Simulation summary

With r2SCAN+rVV10, we obtain for P6_3/mmc zirconium(0001) on P2_1/c lanthanum tantalate (100) (remark: this method failed a lab check: work of separation) a work of separation (WoS) of 1.96 J/m2. With r2SCAN+rVV10 with HSE06 band edges, we obtain for I-42d silver aluminum selenide (101)/P6_3/mmc molybdenum diselenide (0001) an E_v(film) - E_v(substrate) of -0.520 eV and an E_c(film) - E_c(substrate) of 0.390 eV.